With MS-B86bl, we obtain for a neutral Cd-on-Te antisite (next to 2 Cd and 2 Zn) in Cd4ZnSeTe4 (I-4m2) (30-atom cell, from the pure elements) (remark: doubtful: it includes the strain energy of another functional's geometry) an E_form of 3.07 eV.

Calculations on the (001) face of NiAu6Cu5 (Immm) (thickness t = 17.9 Å) with HSE03 yield a work function Φ of 4.80 eV.